La$_3$RuSn in Pm$\bar{3}$m by HSE12s -> density of states within about 0.2 eV of the Fermi level 0.410 states/eV per atom
Hf$_3$Y$_4$ in I4/mmm by r2SCAN+SOC (remark: doubtful: the average over energy may be far from the value at the Fermi level itself, and can even change the other way) -> density of states within about 0.2 eV of the Fermi level 1.432 states/eV per atom
Co$_2$RuTa in I4/mmm, biaxially strained by -1.6% in the (001) plane by DFT (PBEsol) -> density of states within about 0.2 eV of the Fermi level 0.844 states/eV per atom, mean Fermi velocity 3.017 10⁵ m/s, energy relative to the unstrained cell 10.27 meV/atom, mean in-plane stress, positive in tension -8.274 GPa
AgAu$_2$CuIn$_2$ in P3m1 by sX-LDA -> density of states within about 0.2 eV of the Fermi level 0.203 states/eV per atom
AlCo$_7$ in Fm$\bar{3}$m by DFT (LDA) -> density of states within about 0.2 eV of the Fermi level 1.463 states/eV per atom, spin polarisation near the Fermi level -58.68 %, largest spin moment on one atom 1.372 μB
Co3PtAl2 in Cm by AM05 -> density of states within about 0.2 eV of the Fermi level 1.038 states/eV per atom, spin polarisation near the Fermi level -34.66 %, largest spin moment on one atom 0.991 μB
TaV$_7$ in I4/mmm, under +3% shear between [001] and [100] by r2SCAN+SOC -> density of states within about 0.2 eV of the Fermi level 1.665 states/eV per atom
PbNiO$_3$ (lead nickelate) in Pm$\bar{3}$m by DFT (PBEsol) -> density of states within about 0.2 eV of the Fermi level 0.590 states/eV per atom, shear modulus (Hill average) 82.20 GPa, Young's modulus (Hill average) 214.5 GPa, elastic constant C11 302.4 GPa, elastic constant C12 122.9 GPa, elastic constant C44 77.52 GPa
HgPb$_4$S$_4$Te in I4/m by DFT (PBEsol) -> density of states within about 0.2 eV of the Fermi level 0.225 states/eV per atom
Au$_4$CaSn$_4$Sr in P4mm by DFT (PBEsol) (remark: doubtful: the k-mesh, or the interpolation on it, may be too coarse) -> density of states within about 0.2 eV of the Fermi level 0.400 states/eV per atom
Ti2CrN3 in I4/mmm, -2.25% biaxial strain in the (001) plane by OFR2 -> density of states within about 0.2 eV of the Fermi level 0.332 states/eV per atom, spin polarisation near the Fermi level -26.95 %, largest spin moment on one atom 2.124 μB, energy relative to the unstrained cell 20.99 meV/atom, mean in-plane stress, positive in tension -17.42 GPa
Ba$_3$BiO in Pm$\bar{3}$m, biaxially strained by +1% in the (111) plane by DFT (PBEsol) -> density of states within about 0.2 eV of the Fermi level 0.522 states/eV per atom, energy relative to the unstrained cell 1.331 meV/atom, mean in-plane stress, positive in tension 0.751 GPa
Pb$_3$Y in Pm$\bar{3}$m by DFT (r2SCAN) (remark: doubtful) -> density of states within about 0.2 eV of the Fermi level 0.503 states/eV per atom, mean Fermi velocity 6.397 10⁵ m/s
NiPd$_2$Rh$_7$ in C2 by hybrid DFT (HSE06) -> density of states within about 0.2 eV of the Fermi level 0.571 states/eV per atom, spin polarisation near the Fermi level -51.02 %, largest spin moment on one atom 1.443 μB
Al$_5$LaSr$_4$ in P4/mmm by r2SCAN+rVV10 -> density of states within about 0.2 eV of the Fermi level 0.521 states/eV per atom
As$_3$CsCu$_2$Mg$_2$ in Pmmm, under 1 GPa by DFT (PBEsol) -> density of states within about 0.2 eV of the Fermi level 0.437 states/eV per atom
MnOsSi$_2$ in P2$_1$ by DFT (PBEsol) -> density of states within about 0.2 eV of the Fermi level 0.601 states/eV per atom, spin polarisation near the Fermi level -38.90 %, largest spin moment on one atom 0.790 μB
Ge$_2$Ru$_5$Si$_3$ in P2/m, keeping the Co$_5$Ge$_2$Si$_3$ lattice by r2SCAN+rVV10 -> density of states within about 0.2 eV of the Fermi level 0.197 states/eV per atom
CGaZr$_3$ in Cmcm by DFT (PBEsol) -> density of states within about 0.2 eV of the Fermi level 0.729 states/eV per atom
N$_4$Sc$_2$Ti$_3$ in P$\bar{3}$m1 by DFT (PBEsol) (remark: doubtful) -> density of states within about 0.2 eV of the Fermi level 0.430 states/eV per atom
NaLaTa2O6 in Fm-3m by DFT (LDA) -> density of states within about 0.2 eV of the Fermi level 0.290 states/eV per atom
Au$_6$In$_2$SbSn in P$\bar{6}$m2 by DFT (r2SCAN) -> density of states within about 0.2 eV of the Fermi level 0.452 states/eV per atom
Mo$_2$N$_5$W$_3$ in Cm, biaxially strained by +1% in the (001) plane by rSCAN -> density of states within about 0.2 eV of the Fermi level 0.524 states/eV per atom
Co$_4$PtRh$_3$ in R3m by BEEF-vdW -> density of states within about 0.2 eV of the Fermi level 1.286 states/eV per atom, spin polarisation near the Fermi level -25.91 %, largest spin moment on one atom 1.860 μB